Calculated properties

r2SCAN run on tetragonal Mg2HgZnSe4 (I-42m) finished: volume = 26 Å³/atom
r2SCAN-L run on tetragonal ReInAl2 (I4/mmm) finished: volume = 16 Å³/atom
PET-OMat-S (machine-learned potential) run on tetragonal Sc4PtAg3 (P4/mmm) finished: volume = 20 Å³/atom
rVV10 run on monoclinic ScInS3 (P21/m), +0.75% [010] uniaxial strain finished: volume = 25 Å³/atom